Crystal & Space group & System & Method & Result \\
\hline
tetragonal Sr$_2$AuBi intermetallic & P4/mmm & - & r2SCAN meta-GGA & a-axis lattice constant 5.593 Å; c-axis lattice parameter 4.047 Å \\
tetragonal ZrTaIr$_6$ intermetallic & P4/mmm & - & r2SCAN meta-GGA & a-axis lattice constant 5.557 Å; c-axis lattice parameter 3.919 Å \\
tetragonal ordered Ag$_2$S$_{0.5}$Se$_{0.5}$ & P4mm & - & r2SCAN meta-GGA & a-axis lattice constant 5.832 Å; c-axis lattice parameter 4.153 Å \\
trigonal Sn$_2$Pt$_3$S$_2$Se$_8$ & P3m1 & substitutional Te on the S site (next to 3 Pt), 1 in 6 & r2SCAN+D3(BJ) & a-axis lattice constant 3.745 Å; c-axis lattice parameter 28.10 Å; ⟨d$_{NN}$⟩ (dopant site, 3-fold coordination) 2.642 Å; per-atom volume change ΔV/V$_0$ 1.512 % \\
trigonal Ta$_3$MoN$_2$ (tantalum molybdenum nitride) & P3m1 & - & r2SCAN meta-GGA & a-axis lattice constant 3.069 Å; c-axis lattice parameter 9.626 Å \\
BaZrNb2O8 & P-3m1 & - & HSE06 hybrid DFT & a-axis lattice constant 5.897 Å; c-axis lattice parameter 7.261 Å; volumetric mass density 4.119 g/cm^3; average nearest-neighbor distance 1.927 Å; minimum interatomic distance 1.759 Å \\
orthorhombic ordered Ga$_{0.5}$Al$_{0.5}$P$_{0.25}$As$_{0.75}$ & Fmm2 & substitutional Te on the As site (site 1 of 2), 1 in 12 & r2SCAN meta-GGA & a-axis lattice constant 8.005 Å; length of lattice vector b 8.059 Å; c-axis lattice parameter 11.21 Å; ⟨d$_{NN}$⟩ (dopant site, 4-fold coordination) 2.699 Å; per-atom volume change ΔV/V$_0$ 1.850 % \\
monoclinic Pd$_3$Nb$_6$S$_{16}$Br$_2$ & Cm & close pair & r2SCAN+D3(BJ) & a-axis lattice constant 12.06 Å; length of lattice vector b 9.885 Å; c-axis lattice parameter 10.10 Å; shortest Br···Br pair distance d$_{min}$ 3.121 Å \\